DFT results

| crystal | case | functional | remark | change in adsorption energy relative to the clean surface (positive = weaker binding) [eV] |
|---|---|---|---|---|
| Al(CH$_{3}$)$_{2}$Cl_ad on the CoAl(110) facet terminated by both Al and Co and already bearing CH$_{2}$CHCH$_{2}$ at a surface density of 3.3 nm⁻² | surface cell area 0.91 nm² | r2SCAN+rVV10//rev-vdW-DF2 | the same calculation in rev-vdW-DF2 missed its lab check on clean surfaces; an adsorbed state may be short-lived; it may split as it lands; the slab's lower magnetic state isn't used | -0.11 |
| Si$_{2}$Cl$_{6}$ on Si-terminated Mo$_{3}$Si(110) with 14.8 F atoms per nm² preadsorbed | surface cell area 1.35 nm² | optB88-vdW//rev-vdW-DF2 | the same calculation in rev-vdW-DF2 missed its lab check on clean surfaces; the surface itself rearranges; the layer rearranges into a lower form than its reference; may include a further rebuilding of the surface; it binds differently on the clean surface | 0.12 |
| SiH$_{2}$Cl$_{2}$ on the Ni-terminated (100) surface of δ-Ni$_{2}$Si (axes b < a < c) bearing 13.4 Si atoms per nm² | surface cell area 1.05 nm² | r2SCAN+rVV10//rev-vdW-DF2 | the same calculation in rev-vdW-DF2 missed its lab check on clean surfaces; it may split as it lands; it binds differently on the clean surface | 1.72 |
| Ru(acac)2(CO)2 adsorbed on Ru(10-15) precovered with 10.6 B per nm² | 1.69 nm² cell, acac: acetylacetonate | optB88-vdW//rev-vdW-DF2 | the same calculation in rev-vdW-DF2 missed its lab check on clean surfaces; the surface itself rearranges; an adsorbed state may be short-lived; the search may have missed a lower arrangement of the layer; the clean surface was searched harder than the layer; it binds differently on the clean surface | 0.67 |
| SiCl3OH adsorbed on Si-terminated tetragonal WSi2(112) precovered with 12.9 O per nm² | 1.24 nm² cell | rev-vdW-DF2 | this method missed its lab check on clean surfaces; the surface itself rearranges; it may split as it lands; may include a further rebuilding of the surface; it binds differently on the clean surface | -0.56 |
| Ir(hfac)(CO)2 adsorbed on Ir(211) precovered with 7.7 CO per nm² | 1.82 nm² cell, hfac: hexafluoroacetylacetonate | r2SCAN+rVV10//rev-vdW-DF2 | the same calculation in rev-vdW-DF2 missed its lab check on clean surfaces; it may split as it lands; an adsorbed state may be short-lived | 2.79 |
| Ru(acac)2 adsorbed on Al-terminated RuAl(100) precovered with 13.6 O per nm² | 1.61 nm² cell, acac: acetylacetonate | RPBE//rev-vdW-DF2 | the same calculation in rev-vdW-DF2 missed its lab check on clean surfaces; the surface itself rearranges; the layer rearranges into a lower form than its reference; an adsorbed state may be short-lived; the layer has a lower arrangement that the search missed; the search may have missed a lower arrangement of the layer; may include a further rebuilding of the surface; the clean surface was searched harder than the layer | 3.50 |
| SiH4 adsorbed on Mo(110) precovered with 1.7 acac per nm² | 1.75 nm² cell, acac: acetylacetonate | RPBE//rev-vdW-DF2 | the same calculation in rev-vdW-DF2 missed its lab check on clean surfaces; the layer rearranges into a higher form than its reference, and a lower one may exist; an adsorbed state may be short-lived; it may split as it lands; the search may have missed a lower arrangement of the layer; the clean surface's cell may differ in width | 0.32 |
| HCHO(ad) on a Rh(111) slab preloaded with 1.9 acac ligands per nm² | 1.57 nm² cell, acac: acetylacetonate | r2SCAN+rVV10//rev-vdW-DF2 | the same calculation in rev-vdW-DF2 missed its lab check on clean surfaces; the slab's lower magnetic state isn't used; the clean surface's cell may differ in width | 0.03 |
| AlI$_{3}$ on Al/Ni-terminated NiAl(110) with 3.0 Me-amd nm⁻² preadsorbed | 1.64 nm² cell, Me-amd: N,N'-dimethylacetamidinate | rev-vdW-DF2 | this method missed its lab check on clean surfaces; a pose with a barely broken bond is lower; an adsorbed state may be short-lived; it may split as it lands; the clean surface's cell may differ in width; it binds differently on the clean surface | 1.51 |
| SiH$_{4}$ on Si-terminated NiSi$_{2}$(111) with 15.6 Ni atoms per nm² preadsorbed | surface cell area 1.15 nm² | RPBE//rev-vdW-DF2 | the same calculation in rev-vdW-DF2 missed its lab check on clean surfaces; it binds differently on the clean surface | -1.01 |
| Pt(CH$_{3}$)$_{2}$(CO)$_{2}$ on the Si-terminated PtSi(011) surface (axes b < a < c) with a precoverage of 15.8 Si per nm² | surface cell area 1.58 nm² | rev-vdW-DF2 | this method missed its lab check on clean surfaces; the surface itself rearranges; it may split as it lands; the search may have missed a lower arrangement of the layer | 0.26 |